Computed values

optB88-vdW//rev-vdW-DF2 run on loss of one I atom from adsorbed MoOI to the Mo(111) surface, leaving MoO* and I* (remark: the same calculation in rev-vdW-DF2 missed its lab check) finished: activation barrier from the adsorbed reactant = 0.53 eV
optB88-vdW//rev-vdW-DF2 run on reaction Ru(Me-amd)* → Ru(CH3NC(CH3)NCH2)* + H* on Ru(0001), Me-amd: N,N'-dimethylacetamidinate (remark: the same calculation in rev-vdW-DF2 missed its lab check) finished: activation barrier from the adsorbed reactant = 0.45 eV
RPBE//rev-vdW-DF2 run on the reaction CH3N(C)CH2* → CH3NC* + CH2* on Ir(111) (remark: the barrier may be too low, as DFT didn't follow the whole path) finished: activation barrier from the adsorbed reactant = 0.75 eV
rev-vdW-DF2 run on the reaction CHNH* → CNH* + H* on Rh(111) (remark: this method missed its lab check) finished: activation barrier from the adsorbed reactant = 0.79 eV
r2SCAN+rVV10//rev-vdW-DF2 run on Ni/Si-terminated NiSi(111): SiI₂OC(CH₃)(CHC(CH₃)(O))* -> acac* + SiI₂*, acac: acetylacetonate (remark: the same calculation in rev-vdW-DF2 missed its lab check) finished: activation barrier from the adsorbed reactant = 0.95 eV
RPBE//rev-vdW-DF2 run on *CH₂NH → *CH₂ + *NH on the Si-terminated (112) facet of tetragonal-phase WSi₂ finished: activation barrier from the adsorbed reactant = 1.40 eV, energy of the transition state relative to the gas-phase reactant = 0.20 eV